Simulation summary

AuGaSe2 [P42/m]; HSE; lowest optical-branch frequency at the BZ center (negative for an imaginary mode): 44.12 cm-1
AlNaSe2 [C2/c]; r²SCAN; lowest optical-branch frequency at the BZ center (negative for an imaginary mode): 61.84 cm-1
AgPN2 [I-42d]; BLYP; lowest optical-branch frequency at the BZ center (negative for an imaginary mode): 99.85 cm-1
In4NAs3 [Pmm2]; GGA-PBEsol; lowest optical-branch frequency at the BZ center (negative for an imaginary mode): 43.05 cm-1